Calculated properties

At the DFT-HSE06 level, the Si3≡C• center with its central C replaced by Al near the polar-face 4H-SiC/SiO$_2$ interface (at a depth of 0.9 Å in 4H-SiC, measured from interface 2 between its C face (000$\bar{1}$) and SiO$_2$) (remark: one site in one model; its depth differs with its charge) shows a total spin magnetic moment (q = -1) of 1 μB, a nearest-neighbor distance of the Al atom, to Si, charge state -1 of 2.317 angstrom, a Q(Al) from IAO analysis, charge state -1 of -0.08 e and a max. Hirshfeld spin per atom (Al, q = -1) of 0.47 μB. At the DFT-HSE06 level, V_O with 2 N substituted for 2 adjacent O near the amorphous SiO$_2$/amorphous InGaZnO$_4$ interface (model 2) (6.6 Å from interface 1 on the amorphous InGaZnO$_4$ side) (remark: one site in one model; involves a charge at which two N have bonded as N2 or its anion) shows a total spin magnetic moment (q = +6) of 0.00 μB.